Simulation summary

Compound	Symmetry	Case	Method	Result
Ca2MgCd3	P6_3/mmc	wavelength: 300, thickness: 10	DFT (PBEsol)	chroma C* 18; solar absorptance of a flat surface 24 %; visible light transmittance of a 10 nm thick film 45 %; width of the hyperbolic energy window 0.00 eV
Sc3CuC4	Immm	wavelength: 633, thickness: 10	DFT (PBE)	chroma C* 8; solar absorptance of a flat surface 53 %; visible light transmittance of a 10 nm thick film 43 %; width of the hyperbolic energy window 0.00 eV
Mg2Al	P-62m	wavelength: 532, thickness: 10	DFT (PBE)	chroma C* 1; solar absorptance of a flat surface 14 %; luminous transmittance in daylight (10 nm film) 16 %; width of the hyperbolic energy window 0.00 eV; reflectance difference between polarizations at 532 nm 2 points
Ba2Zn3Se	R-3m	wavelength: 633, thickness: 10	DFT (PBE)	chroma C* 21; solar absorptance of a flat surface 50 %; luminous transmittance in daylight (10 nm film) 61 %; width of the hyperbolic energy window 1.01 eV; reflectance difference between polarizations at 633 nm 29 points